model 2 of the a-SiO2/a-InGaZnO4 interface with a nearby O vacancy and added H (5.7 Å into the a-SiO2 from interface 1) was studied in HSE06 (remark: one site in one model; the passivant doesn't stay bonded at the defect; binding against interstitial H probably comes from the glass's unlike sites, not an attraction; its depth differs with its charge; not checked against measurements), where its binding energy (positive if bound) relative to interstitial H 5.0 Å into the amorphous SiO2, Fermi level at mid-gap of amorphous InGaZnO4 equals 0.64 eV.